DFT results

According to PBE, InTi2S4I [P4/mmm] has a lowest zone-center optical phonon frequency (negative if imaginary) of -93.51 cm^-1.

At the LDA level, indium silver oxide (InAgO) [P4/mmm] shows a lowest zone-center optical phonon frequency (negative if imaginary) of -86.81 cm^-1.

According to PBEsol, calcium zinc sulfide (CaZn3S4) [P3m1] has a lowest zone-center optical phonon frequency (negative if imaginary) of 19.15 cm^-1.

At the LDA level, Zn2SSe [P3m1] ((0001)-plane biaxial strain: +2%, cell clamped out of plane) shows a lowest zone-center optical phonon frequency (negative if imaginary) of 60.21 cm^-1.

At the PBE level, lithium sodium tantalum oxide (LiNaTa2O6) [P4/mmm] shows a lowest zone-center optical phonon frequency (negative if imaginary) of -208.8 cm^-1, an average ε∞ of 5.224, a n_avg (long-wavelength limit, mean over directions) of 2.286 and a linear birefringence (e-ray index minus o-ray index) of 0.002.

According to LDA, Pb4SnS2Te3 [C2/m] has a lowest zone-center optical phonon frequency (negative if imaginary) of -37.53 cm^-1.

At the PET-OMat-S (machine-learned potential) level, lanthanum scandium aluminum oxide (La3ScAl2O9) [P4/mmm] shows a lowest zone-center optical phonon frequency (negative if imaginary) of -144.3 cm^-1.

At the PET-MAD-S 1.6+D3(BJ) (machine-learned potential) level, potassium lithium gold sulfide (KLiAu2S2) [Amm2] (+1.6% equibiaxial strain in (001)) shows a lowest zone-center optical phonon frequency (negative if imaginary) of -178.2 cm^-1.

When TiO2 (I41/amd) is measured, the electronic permittivity is 6.25 (anatase, at 600 nm), the refractive index is 2.52 (anatase) and the size of the birefringence is 0.073 (anatase, at 589 nm). According to r2SCAN, anatase TiO2 has a lowest zone-center optical phonon frequency (negative if imaginary) of 136.8 cm^-1, an average ε∞ of 6.013, a n_avg (long-wavelength limit, mean over directions) of 2.452 and a linear birefringence (e-ray index minus o-ray index) of -0.090.

According to LDA, titanium nitride (TiN) (under uniaxial strain of +1.5% in the [110] direction) has a lowest zone-center optical phonon frequency (negative if imaginary) of 534.9 cm^-1.

According to PBEsol, GeSi3 [R3m] (+3% equibiaxial strain in (0001)) has a lowest zone-center optical phonon frequency (negative if imaginary) of 89.90 cm^-1.

According to PET-OMat-S (machine-learned potential), ZrTaTi2Si4 [Pmmm] has a lowest zone-center optical phonon frequency (negative if imaginary) of -77.37 cm^-1.

At the MACE-MPA-0 (machine-learned potential) level, lanthanum aluminum gallium sulfide (La2AlGaS6) [P4/mmm] shows a lowest zone-center optical phonon frequency (negative if imaginary) of -107.2 cm^-1.

At the PET-OMat-S (machine-learned potential) level, In7P6As [Imm2] shows a lowest zone-center optical phonon frequency (negative if imaginary) of 40.69 cm^-1.

At the EAM (force field) level, Fe3Pt4Ni5 [Amm2] shows a lowest zone-center optical phonon frequency (negative if imaginary) of 47.71 cm^-1.

Measurements on CdCl2 (R-3m) find a refractive index of 1.85 (at 589 nm, middle principal value). At the PBEsol level, cadmium chloride (CdCl2) [Pnnm] shows a lowest zone-center optical phonon frequency (negative if imaginary) of 53.24 cm^-1, an average ε∞ of 3.890 and a n_avg (long-wavelength limit, mean over directions) of 1.972.

According to LDA, Cd2ZnS2Se [I-4m2] (-1% equibiaxial strain in (001)) has a lowest zone-center optical phonon frequency (negative if imaginary) of 37.08 cm^-1.

At the PBE level, TiNbAl6 intermetallic [Cmmm] (under uniaxial strain of -1% in the [100] direction) shows a lowest zone-center optical phonon frequency (negative if imaginary) of 157.9 cm^-1.

At the PET-OMAD-S+D3(BJ) (machine-learned potential) level, ZrTiI8 [P2] shows a lowest zone-center optical phonon frequency (negative if imaginary) of 31.88 cm^-1.

At the PET-MAD-S 1.6 (machine-learned potential) level, a sheet of HfSSe (+1.5% biaxial strain in its plane) shows a lowest zone-center optical phonon frequency (negative if imaginary) of 114.5 cm^-1.

According to PBE, BaCaLaAsO6 [F-43m] has a lowest zone-center optical phonon frequency (negative if imaginary) of -157.0 cm^-1.

At the AM05 level, CdZnO2 [P3m1] (at 20 GPa) shows a lowest zone-center optical phonon frequency (negative if imaginary) of -33.77 cm^-1.

At the PET-OMAD-S (machine-learned potential) level, MgLa6Zn [P4/mmm] shows a lowest zone-center optical phonon frequency (negative if imaginary) of -41.44 cm^-1.

At the SevenNet-0 (machine-learned potential) level, TiTaMoCo9 intermetallic [P4mm] shows a lowest zone-center optical phonon frequency (negative if imaginary) of 78.91 cm^-1.

At the r2SCAN level, Al2PAs [R3m] shows a lowest zone-center optical phonon frequency (negative if imaginary) of 96.33 cm^-1.

At the SevenNet-0 (machine-learned potential) level, CdSnO3 [Cm] shows a lowest zone-center optical phonon frequency (negative if imaginary) of 41.40 cm^-1.

According to PBE, scandium indium nitride (ScInN2) [R-3m] ((0001)-plane biaxial strain: +1%, cell clamped out of plane) has a lowest zone-center optical phonon frequency (negative if imaginary) of 92.90 cm^-1, an average ε∞ of 10.15 and a n_avg (long-wavelength limit, mean over directions) of 3.185.

At the PET-OMat-S (machine-learned potential) level, RhNiCuAl3 [Amm2] shows a lowest zone-center optical phonon frequency (negative if imaginary) of 69.07 cm^-1.

According to PBEsol, SnGeSi2O8 [Immm] (+3% shear deformation between [001] and [100]) has a lowest zone-center optical phonon frequency (negative if imaginary) of 132.1 cm^-1, an average ε∞ of 3.998 and a n_avg (long-wavelength limit, mean over directions) of 2.000.

At the EAM (force field) level, TiCuW2 intermetallic [R3m] shows a lowest zone-center optical phonon frequency (negative if imaginary) of 59.93 cm^-1.

At the GFN1-xTB (tight binding) level, WSSe [P-3m1] (under uniaxial strain of +1.2% in the [1-100] direction) shows a lowest zone-center optical phonon frequency (negative if imaginary) of 22.44 cm^-1.

According to rev-vdW-DF2, rhombohedral graphite (C) (+0.75% equibiaxial strain in (0001)) has a lowest zone-center optical phonon frequency (negative if imaginary) of 855.2 cm^-1.